DFT results

Na3CrI6 (P-31c); PBEsol; E_form: -1.05 eV/atom
V6WSi (Pm-3); SevenNet-0 (machine-learned potential); E_form: -0.25 eV/atom